First-principles data

| compound | symmetry | functional | heat of formation [eV atom⁻¹] |
|---|---|---|---|
| TaVO5 | Pm | DFT (LDA) | -2.83 |